Computed values

According to r²SCAN+U+rVV10, CsV2Br8 [P-1] has a plasma frequency of 0.40 eV, a rms Fermi velocity of 0.78 ×10⁵ m/s, a resistivity times mean free path of 256 ×10⁻¹⁶ Ω m², a lowest plasma frequency of 0.27 eV, a highest plasma frequency of 0.53 eV and a resistivity times mean free path along best axis of 154 ×10⁻¹⁶ Ω m².
At the r2SCAN level, Sc3Sn7 [Cmmm] shows a plasma frequency of 3.88 eV, a rms Fermi velocity of 6.28 ×10⁵ m/s, a resistivity times mean free path of 22.2 ×10⁻¹⁶ Ω m², a lowest plasma frequency of 2.83 eV, a highest plasma frequency of 4.39 eV and a resistivity times mean free path along best axis of 17.9 ×10⁻¹⁶ Ω m².
According to r2SCAN, IrPd2Zn3Ga3 [P-62m] has a plasma frequency of 4.77 eV, a rms Fermi velocity of 6.74 ×10⁵ m/s, a resistivity times mean free path of 16.0 ×10⁻¹⁶ Ω m², a lowest plasma frequency of 4.13 eV, a highest plasma frequency of 5.06 eV and a resistivity times mean free path along best axis of 15.2 ×10⁻¹⁶ Ω m².
According to r2SCAN, Ti8C3ON4 [R-3m] has a plasma frequency of 5.07 eV, a rms Fermi velocity of 5.48 ×10⁵ m/s, a resistivity times mean free path of 11.0 ×10⁻¹⁶ Ω m², a lowest plasma frequency of 4.88 eV, a highest plasma frequency of 5.42 eV and a resistivity times mean free path along best axis of 9.65 ×10⁻¹⁶ Ω m².
At the r2SCAN level, Ca3MgNi14 [R3m] shows a plasma frequency of 3.02 eV, a rms Fermi velocity of 2.60 ×10⁵ m/s, a resistivity times mean free path of 16.2 ×10⁻¹⁶ Ω m², a lowest plasma frequency of 2.36 eV, a highest plasma frequency of 3.31 eV and a resistivity times mean free path along best axis of 14.2 ×10⁻¹⁶ Ω m².
At the r2SCAN level, LaPt9In2 [R-3m] shows a plasma frequency of 2.87 eV, a rms Fermi velocity of 3.47 ×10⁵ m/s, a resistivity times mean free path of 22.4 ×10⁻¹⁶ Ω m², a lowest plasma frequency of 2.49 eV, a highest plasma frequency of 3.04 eV and a resistivity times mean free path along best axis of 20.8 ×10⁻¹⁶ Ω m².
At the r2SCAN level, SrCaSi3 [Cmcm] shows a plasma frequency of 3.46 eV, a rms Fermi velocity of 5.26 ×10⁵ m/s, a resistivity times mean free path of 23.4 ×10⁻¹⁶ Ω m², a lowest plasma frequency of 1.93 eV, a highest plasma frequency of 5.22 eV and a resistivity times mean free path along best axis of 10.6 ×10⁻¹⁶ Ω m².
At the r2SCAN level, Rh2PdAl3 [P4/mmm] shows a plasma frequency of 5.29 eV, a rms Fermi velocity of 6.94 ×10⁵ m/s, a resistivity times mean free path of 14.0 ×10⁻¹⁶ Ω m², a lowest plasma frequency of 4.44 eV, a highest plasma frequency of 6.68 eV and a resistivity times mean free path along best axis of 9.68 ×10⁻¹⁶ Ω m².
At the r²SCAN+rVV10 level, K3CePa3Se8 [R-3m] shows a plasma frequency of 0.97 eV, a rms Fermi velocity of 1.58 ×10⁵ m/s, a resistivity times mean free path of 85.8 ×10⁻¹⁶ Ω m², a lowest plasma frequency of 0.76 eV, a highest plasma frequency of 1.06 eV and a resistivity times mean free path along best axis of 72.4 ×10⁻¹⁶ Ω m².
According to r2SCAN, Y3Zn2Si4 [C2/m] has a plasma frequency of 3.53 eV, a rms Fermi velocity of 6.11 ×10⁵ m/s, a resistivity times mean free path of 25.2 ×10⁻¹⁶ Ω m², a lowest plasma frequency of 3.16 eV, a highest plasma frequency of 3.88 eV and a resistivity times mean free path along best axis of 22.2 ×10⁻¹⁶ Ω m².
At the r2SCAN level, CuMg3O4 [Pm-3m] shows a plasma frequency of 2.82 eV, a rms Fermi velocity of 4.23 ×10⁵ m/s and a resistivity times mean free path of 26.9 ×10⁻¹⁶ Ω m².
According to r2SCAN, CeNi2Ge2 [I4/mmm] has a plasma frequency of 3.21 eV, a rms Fermi velocity of 2.49 ×10⁵ m/s, a resistivity times mean free path of 14.0 ×10⁻¹⁶ Ω m², a lowest plasma frequency of 3.12 eV, a highest plasma frequency of 3.26 eV and a resistivity times mean free path along best axis of 13.5 ×10⁻¹⁶ Ω m².
At the r2SCAN level, Ba2Pd6CuP [R-3m] shows a plasma frequency of 1.49 eV, a rms Fermi velocity of 3.40 ×10⁵ m/s, a resistivity times mean free path of 83.3 ×10⁻¹⁶ Ω m², a lowest plasma frequency of 1.13 eV, a highest plasma frequency of 1.64 eV and a resistivity times mean free path along best axis of 72.5 ×10⁻¹⁶ Ω m².
At the r2SCAN level, Sr3MgRh3 [Cmcm] shows a plasma frequency of 2.42 eV, a rms Fermi velocity of 4.01 ×10⁵ m/s, a resistivity times mean free path of 35.6 ×10⁻¹⁶ Ω m², a lowest plasma frequency of 1.79 eV, a highest plasma frequency of 2.72 eV and a resistivity times mean free path along best axis of 26.9 ×10⁻¹⁶ Ω m².
According to r²SCAN+rVV10, Cs2PaPuS4 [P2/m] has a plasma frequency of 1.05 eV, a rms Fermi velocity of 1.62 ×10⁵ m/s, a resistivity times mean free path of 76.6 ×10⁻¹⁶ Ω m², a lowest plasma frequency of 0.68 eV, a highest plasma frequency of 1.43 eV and a resistivity times mean free path along best axis of 38.1 ×10⁻¹⁶ Ω m².
According to r2SCAN, Ni2Pd2Pt [Immm] has a plasma frequency of 5.47 eV, a rms Fermi velocity of 3.77 ×10⁵ m/s, a resistivity times mean free path of 8.25 ×10⁻¹⁶ Ω m², a lowest plasma frequency of 4.56 eV, a highest plasma frequency of 6.32 eV and a resistivity times mean free path along best axis of 6.47 ×10⁻¹⁶ Ω m².